First-principles data

At the r2SCAN meta-GGA level, N on O's site next to Si on Zr's site in monoclinic ZrO2 (P21/c) (charge +3, on the O site with 3 Zr at 2.05 to 2.16 Å, atom: Zr with 6 O at 2.03 to 2.23 Å and 1 N at 2.57 Å, 2.2 Å from the defect) shows a Bader charge of Zr (ground state) of 2.63 e and a change in the Bader charge of Zr (from the perfect crystal) of -0.03 e.